DFT results

Ga₂Al₄Sb₃As₃ (space group P3m1, trigonal) by GAM (remark: without LO-TO splitting) => highest zone-center phonon frequency 330 cm⁻¹
CoNi₂Sn₈ (space group P1̄, triclinic) by MACE-MPA-0 (machine-learned potential) (remark: without LO-TO splitting) => highest zone-center phonon frequency 252 cm⁻¹
C₄Cl₃CoO₄Ge (space group R3, rhombohedral), under 2 GPa pressure by SevenNet-l3i5+D3(BJ) (machine-learned potential) (remark: without LO-TO splitting) => highest zone-center phonon frequency 2113 cm⁻¹
RuIr₂Si₂ (space group P3̄m1, trigonal) by PET-OMat-S (machine-learned potential) (remark: without LO-TO splitting) => highest zone-center phonon frequency 377 cm⁻¹
Ir₇Ge₃Si (space group P6̄m2, hexagonal) by DFT (PBEsol) (remark: doubtful: it relaxed to a cell whose proportions differ from the given one's by over 8%; without LO-TO splitting) => highest zone-center phonon frequency 353 cm⁻¹
Cs₂KIrO₆ (space group Fm3̄m, cubic) by DFT (r2SCAN) (remark: without LO-TO splitting) => highest zone-center phonon frequency 775 cm⁻¹
Pd7AgCuSn3 (space group Imm2) by MACE-MPA-0 (machine-learned potential) (remark: without LO-TO splitting) => highest zone-center phonon frequency 176 cm⁻¹
MnCuGa₂ (space group P4/mmm, tetragonal) by DFT (PBEsol) (remark: without LO-TO splitting) => highest zone-center phonon frequency 255 cm⁻¹
La3Cu4Sn4 (space group I-43m) by PET-OMat-S (machine-learned potential) (remark: without LO-TO splitting) => highest zone-center phonon frequency 235 cm⁻¹
Mg₄RhCd₂Ag (space group R3̄m, rhombohedral) by SevenNet-0 (machine-learned potential) (remark: without LO-TO splitting) => highest zone-center phonon frequency 231 cm⁻¹
V4Co5P5 (space group I-4) by PET-OMat-S (machine-learned potential) (remark: without LO-TO splitting) => highest zone-center phonon frequency 397 cm⁻¹
UCuSb (space group P6₃/mmc, hexagonal) by DFT (r2SCAN) (remark: doubtful: this method may have relaxed the cell to another structure than the given one; without LO-TO splitting) => highest zone-center phonon frequency 135 cm⁻¹